According to GGA-PBEsol, Ca- and W-codoped o-ZrO2 (Pca2₁), Ca at 6.25% and W at 6.25% of the cation sublattice (zero stress, one Zr28Ca2W2O64 SQS supercell, coherent switching, oxygen moving across the cation planes, Pbcm pathway) (remark: the same calculation in r2SCAN+rVV10 missed its lab check; real films switch at far lower fields) has an intrinsic coercive field from the path's steepest slope (forward) of 14.9 MV/cm and an intrinsic coercive field from the path's steepest slope (backward) of 14.9 MV/cm.
According to LDA, Pca2_1 HfO2 with 12.5 cat.% La clustered on adjacent cation sites and compensating V_O on 3.12% of O sites (crossing pathway (O through the cation planes, via Pbcm), uniform ferroelectric switching in a Hf28La4O62 supercell at zero stress) (remark: the same calculation in r2SCAN+rVV10 missed its lab check; the polar phase is strongly distorted; real films switch at far lower fields) has an intrinsic coercive field from the path's steepest slope (forward) of 22.9 MV/cm and an intrinsic coercive field from the path's steepest slope (backward) of 22.6 MV/cm.
At the r²SCAN level, La- and Nb-codoped o-HfO2 (Pca2₁), La at 6.25% and Nb at 6.25% of the cation sublattice (uniform switching with polar-spacer interchange, (001) film, ε_biax = 0%, one quasirandom Hf28La2Nb2O64 cell) (remark: the same calculation in r2SCAN+rVV10 missed its lab check; real films switch at far lower fields) shows an intrinsic coercive field from the path's steepest slope (forward) of 12.8 MV/cm and an intrinsic coercive field from the path's steepest slope (backward) of 26.4 MV/cm.
According to r2SCAN+rVV10, Y- and P-codoped o-Hf0.5Zr0.5O2 (Pca2₁), Y at 3.12% and P at 3.12% of the cation sublattice (fully relaxed at zero stress, one Hf15Zr15YPO64 special quasirandom structure, uniform switching path that exchanges the polar and spacer layers) (remark: this method missed its lab check; another path to the same state is lower; real films switch at far lower fields) has an intrinsic coercive field from the path's steepest slope (forward) of 15.1 MV/cm and an intrinsic coercive field from the path's steepest slope (backward) of 9.6 MV/cm.
At the LDA level, w-ZnO with Na at 4.17% of the metal sites and charge-balancing vacancies at 2.08% of the O sites (stress-free, one Zn46Na2O47 SQS, homogeneous ferroelectric reversal along the path through the layered-hexagonal nonpolar reference) (remark: the same calculation in r2SCAN+rVV10 missed its lab check; real films switch at far lower fields) shows an intrinsic coercive field from the path's steepest slope (forward) of 17.7 MV/cm and an intrinsic coercive field from the path's steepest slope (backward) of 18.4 MV/cm.
At the GGA-PBEsol level, Ca-Sn co-doped wurtzite AlN with 12.5% Ca and 12.5% Sn on the cation sites (stress-free, one Al36Ca6Sn6N48 SQS, homogeneous ferroelectric reversal along the path through the layered-hexagonal nonpolar reference) (remark: the same calculation in r2SCAN+rVV10 missed its lab check; real films switch at far lower fields) shows an intrinsic coercive field from the path's steepest slope (forward) of 24.9 MV/cm and an intrinsic coercive field from the path's steepest slope (backward) of 22.5 MV/cm.
According to GGA-PBEsol, O-deficient orthorhombic Pca2_1 Hf0.5Zr0.5O2 with uncompensated vacancies on 1.56% of the O sites ((111) thin film, in-plane biaxial strain +2%, one Hf16Zr16O63 quasirandom supercell, homogeneous ferroelectric switching along the Pbcm path in which O²⁻ penetrates the cation planes) (remark: the same calculation in r2SCAN+rVV10 missed its lab check; real films switch at far lower fields) has an intrinsic coercive field from the path's steepest slope (forward) of 16.0 MV/cm and an intrinsic coercive field from the path's steepest slope (backward) of 16.7 MV/cm.
According to r²SCAN, Pca2₁ ZrO2 with 6.25% Ga on cation sites, compensated by vacancies on 1.56% of O sites (uniform switching with polar-spacer interchange, (111) film, ε_biax = 0%, one quasirandom Zr30Ga2O63 cell) (remark: the same calculation in r2SCAN+rVV10 missed its lab check; real films switch at far lower fields) has an intrinsic coercive field from the path's steepest slope (forward) of 4.5 MV/cm and an intrinsic coercive field from the path's steepest slope (backward) of 3.0 MV/cm.
According to GGA-PBEsol, Zn-Ge co-doped wurtzite GaN with 12.5% Zn and 12.5% Ge on the cation sites (stress-free, one Ga36Zn6Ge6N48 SQS, homogeneous ferroelectric reversal along the path through the layered-hexagonal nonpolar reference) (remark: the same calculation in r2SCAN+rVV10 missed its lab check; real films switch at far lower fields) has an intrinsic coercive field from the path's steepest slope (forward) of 37.6 MV/cm and an intrinsic coercive field from the path's steepest slope (backward) of 37.4 MV/cm.
At the r2SCAN+rVV10 level, Pca2₁ HfO2 with 6.25% Eu on cation sites, compensated by vacancies on 1.56% of O sites (zero stress, one Hf30Eu2O63 SQS supercell, coherent switching, oxygen moving across the cation planes, Pbcm pathway) (remark: this method missed its lab check; real films switch at far lower fields) shows an intrinsic coercive field from the path's steepest slope (forward) of 18.0 MV/cm and an intrinsic coercive field from the path's steepest slope (backward) of 17.9 MV/cm.
At the r2SCAN+rVV10 level, Si- and Sn-codoped o-HfO2 (Pca2₁), Si at 6.25% and Sn at 6.25% of the cation sublattice (fully relaxed at zero stress, one Hf28Si2Sn2O64 special quasirandom structure, uniform switching path that exchanges the polar and spacer layers) (remark: this method missed its lab check; the polar phase is strongly distorted; real films switch at far lower fields) shows an intrinsic coercive field from the path's steepest slope (forward) of 6.6 MV/cm and an intrinsic coercive field from the path's steepest slope (backward) of 6.8 MV/cm.
According to r²SCAN, polar orthorhombic (Pca21) Hf0.5Zr0.5O2 with La on 12.5% of the cation sites and W on 6.25% of the cation sites (stress-free, one quasi-random Hf13Zr13La4W2O64 cell, uniform polarization reversal with oxygen crossing the cation planes, through Pbcm) (remark: the same calculation in r2SCAN+rVV10 missed its lab check; real films switch at far lower fields) has an intrinsic coercive field from the path's steepest slope (forward) of 16.6 MV/cm and an intrinsic coercive field from the path's steepest slope (backward) of 21.4 MV/cm.
According to r²SCAN, wurtzite Al0.75Sc0.25N doped with O (6.25% of anion sites), charge-compensated by cation vacancies (2.08% of cation sites) (+3% biaxially strained (0001) film, disorder represented by a single Al35Sc12N45O3 SQS, concerted polarization flip through the flat-layered hexagonal structure) (remark: the same calculation in r2SCAN+rVV10 missed its lab check; real films switch at far lower fields) has an intrinsic coercive field from the path's steepest slope (forward) of 15.4 MV/cm and an intrinsic coercive field from the path's steepest slope (backward) of 13.9 MV/cm.
According to GGA-PBEsol, Ca-Si co-doped wurtzite AlN with 16.7% Ca and 16.7% Si on the cation sites (-1% biaxially strained (0001) film, disorder represented by a single Al32Ca8Si8N48 SQS, concerted polarization flip through the flat-layered hexagonal structure) (remark: the same calculation in r2SCAN+rVV10 missed its lab check; real films switch at far lower fields) has an intrinsic coercive field from the path's steepest slope (forward) of 46.4 MV/cm and an intrinsic coercive field from the path's steepest slope (backward) of 48.2 MV/cm.
At the r²SCAN level, polar orthorhombic (Pca21) HfO2 with Sc on 3.12% of the cation sites and H on 1.56% of the anion sites (stress-free, one quasi-random Hf31ScO63H cell, uniform polarization reversal with the polar and spacer layers swapping roles) (remark: the same calculation in r2SCAN+rVV10 missed its lab check; another path to the same state is lower; real films switch at far lower fields) shows an intrinsic coercive field from the path's steepest slope (forward) of 18.4 MV/cm and an intrinsic coercive field from the path's steepest slope (backward) of 18.5 MV/cm.
According to GGA-PBEsol, Pca2₁ HfO2 with 6.25% Gd on cation sites, compensated by vacancies on 1.56% of O sites (-3% biaxially strained (111) film, disorder represented by a single Hf30Gd2O63 SQS, concerted polarization flip along the tetragonal pathway) (remark: the same calculation in r2SCAN+rVV10 missed its lab check; real films switch at far lower fields) has an intrinsic coercive field from the path's steepest slope (forward) of 5.9 MV/cm and an intrinsic coercive field from the path's steepest slope (backward) of 6.5 MV/cm.
At the r2SCAN+rVV10 level, polar orthorhombic (Pca21) HfO2 with Sc on 6.25% of the cation sites and W on 3.12% of the cation sites (stress-free, one quasi-random Hf29Sc2WO64 cell, uniform polarization reversal with oxygen crossing the cation planes, through Pbcm) (remark: this method missed its lab check; real films switch at far lower fields) shows an intrinsic coercive field from the path's steepest slope (forward) of 17.7 MV/cm and an intrinsic coercive field from the path's steepest slope (backward) of 17.7 MV/cm.
At the r²SCAN level, polar orthorhombic (Pca21) HfO2 with Ca on 3.12% of the cation sites, compensating vacancies on 1.56% of the O sites and uncompensated vacancies on 3.12% of the O sites (stress-free, one quasi-random Hf31CaO61 cell, uniform polarization reversal with oxygen crossing the cation planes, through Pbcm) (remark: the same calculation in r2SCAN+rVV10 missed its lab check; real films switch at far lower fields) shows an intrinsic coercive field from the path's steepest slope (forward) of 19.0 MV/cm and an intrinsic coercive field from the path's steepest slope (backward) of 18.0 MV/cm.
According to r2SCAN+rVV10, La- and Nb-codoped o-ZrO2 (Pca2₁), La at 6.25% and Nb at 6.25% of the cation sublattice (uniform switching with polar-spacer interchange, (001) film, ε_biax = +2%, one quasirandom Zr28La2Nb2O64 cell) (remark: this method missed its lab check; the path passes a structure below both polar states; real films switch at far lower fields) has an intrinsic coercive field from the path's steepest slope (forward) of 14.0 MV/cm and an intrinsic coercive field from the path's steepest slope (backward) of 17.6 MV/cm.
According to r²SCAN, wurtzite GaN with Mg on 25% of the cation sites and Ge on 25% of the cation sites (stress-free, one quasi-random Ga24Mg12Ge12N48 cell, uniform polarization reversal through the layered hexagonal structure) (remark: the same calculation in r2SCAN+rVV10 missed its lab check; real films switch at far lower fields) has an intrinsic coercive field from the path's steepest slope (forward) of 39.6 MV/cm and an intrinsic coercive field from the path's steepest slope (backward) of 38.2 MV/cm.
According to r²SCAN, wurtzite Al0.67Sc0.33N with 16.7% Y on the cation sublattice (-3% biaxially strained (0001) film, disorder represented by a single Al24Sc16Y8N48 SQS, concerted polarization flip through the flat-layered hexagonal structure) (remark: the same calculation in r2SCAN+rVV10 missed its lab check; real films switch at far lower fields) has an intrinsic coercive field from the path's steepest slope (forward) of 42.8 MV/cm and an intrinsic coercive field from the path's steepest slope (backward) of 42.3 MV/cm.
At the r2SCAN+rVV10 level, Ba- and Nb-codoped o-ZrO2 (Pca2₁), Ba at 3.12% and Nb at 6.25% of the cation sublattice (fully relaxed at zero stress, one Zr29Nb2BaO64 special quasirandom structure, uniform switching path that exchanges the polar and spacer layers) (remark: this method missed its lab check; real films switch at far lower fields) shows an intrinsic coercive field from the path's steepest slope (forward) of 8.7 MV/cm and an intrinsic coercive field from the path's steepest slope (backward) of 8.5 MV/cm.
According to r2SCAN+rVV10, polar o-phase Hf0.5Zr0.5O2 (Pca2_1) doped with Mg on 3.12% of cation sites, with 1.56% of the O sites vacant for charge compensation and a further 1.56% vacant uncompensated (σ = 0, Zr16Hf15MgO62 SQS (one configuration), homogeneous P reversal through P4_2/nmc) (remark: this method missed its lab check; real films switch at far lower fields) has an intrinsic coercive field from the path's steepest slope (forward) of 9.6 MV/cm and an intrinsic coercive field from the path's steepest slope (backward) of 10.8 MV/cm.
According to r2SCAN+rVV10, Ce-doped polar orthorhombic Hf0.5Zr0.5O2 (Pca2₁) with Ce on 12.5% of cation sites ((111) thin film, in-plane biaxial strain -2%, one Hf14Zr14Ce4O64 quasirandom supercell, homogeneous ferroelectric switching along the Pbcm path in which O²⁻ penetrates the cation planes) (remark: this method missed its lab check; real films switch at far lower fields) has an intrinsic coercive field from the path's steepest slope (forward) of 14.3 MV/cm and an intrinsic coercive field from the path's steepest slope (backward) of 13.3 MV/cm.
At the LDA level, wurtzite ZnO with 25% Be on the cation sublattice (+2% biaxially strained (0001) film, disorder represented by a single Zn36Be12O48 SQS, concerted polarization flip through the flat-layered hexagonal structure) (remark: the same calculation in r2SCAN+rVV10 missed its lab check; real films switch at far lower fields) shows an intrinsic coercive field from the path's steepest slope (forward) of 27.4 MV/cm and an intrinsic coercive field from the path's steepest slope (backward) of 28.8 MV/cm.
According to GGA-PBEsol, Pca2₁ Hf0.75Zr0.25O2 with 6.25% Mg on cation sites, compensated by vacancies on 3.12% of O sites (zero stress, one Hf23Zr7Mg2O62 SQS supercell, coherent switching, oxygen moving across the cation planes, Pbcm pathway) (remark: the same calculation in r2SCAN+rVV10 missed its lab check; real films switch at far lower fields) has an intrinsic coercive field from the path's steepest slope (forward) of 21.4 MV/cm and an intrinsic coercive field from the path's steepest slope (backward) of 16.4 MV/cm.
According to r2SCAN+rVV10, Ce-doped polar orthorhombic HfO2 (Pca2₁) with Ce on 12.5% of cation sites ((111) thin film, in-plane biaxial strain +2%, one Hf28Ce4O64 quasirandom supercell, homogeneous ferroelectric switching along the Pbcm path in which O²⁻ penetrates the cation planes) (remark: this method missed its lab check; real films switch at far lower fields) has an intrinsic coercive field from the path's steepest slope (forward) of 16.6 MV/cm and an intrinsic coercive field from the path's steepest slope (backward) of 16.7 MV/cm.
According to GGA-PBEsol, Pca2₁ HfO2 with 3.12% Be on cation sites, compensated by vacancies on 1.56% of O sites (-2% biaxially strained (111) film, disorder represented by a single Hf31BeO63 SQS, concerted polarization flip along the tetragonal pathway) (remark: the same calculation in r2SCAN+rVV10 missed its lab check; the tetragonal structure is distorted; real films switch at far lower fields) has an intrinsic coercive field from the path's steepest slope (forward) of 13.7 MV/cm and an intrinsic coercive field from the path's steepest slope (backward) of 14.7 MV/cm.
According to GGA-PBEsol, polar orthorhombic (Pca21) ZrO2 with Sc on 6.25% of the cation sites and H on 3.12% of the anion sites (stress-free, one quasi-random Zr30Sc2O62H2 cell, uniform polarization reversal through the tetragonal structure) (remark: the same calculation in r2SCAN+rVV10 missed its lab check; real films switch at far lower fields) has an intrinsic coercive field from the path's steepest slope (forward) of 10.3 MV/cm and an intrinsic coercive field from the path's steepest slope (backward) of 9.4 MV/cm.
According to LDA, Ba- and Nb-codoped o-HfO2 (Pca2₁), Ba at 6.25% and Nb at 12.5% of the cation sublattice (σ = 0, Hf26Nb4Ba2O64 SQS (one configuration), homogeneous P reversal through P4_2/nmc) (remark: the same calculation in r2SCAN+rVV10 missed its lab check; real films switch at far lower fields) has an intrinsic coercive field from the path's steepest slope (forward) of 14.9 MV/cm and an intrinsic coercive field from the path's steepest slope (backward) of 14.7 MV/cm.
According to r²SCAN, Li-Hf co-doped wurtzite GaN with 8.33% Li and 16.7% Hf on the cation sites (stress-free, one Ga36Hf8Li4N48 SQS, homogeneous ferroelectric reversal along the path through the layered-hexagonal nonpolar reference) (remark: the same calculation in r2SCAN+rVV10 missed its lab check; real films switch at far lower fields) has an intrinsic coercive field from the path's steepest slope (forward) of 23.2 MV/cm and an intrinsic coercive field from the path's steepest slope (backward) of 24.4 MV/cm.
According to r2SCAN+rVV10, Be-Zr co-doped wurtzite GaN with 8.33% Be and 8.33% Zr on the cation sites (stress-free, one Ga40Be4Zr4N48 SQS, homogeneous ferroelectric reversal along the path through the layered-hexagonal nonpolar reference) (remark: this method missed its lab check; real films switch at far lower fields) has an intrinsic coercive field from the path's steepest slope (forward) of 29.2 MV/cm and an intrinsic coercive field from the path's steepest slope (backward) of 29.8 MV/cm.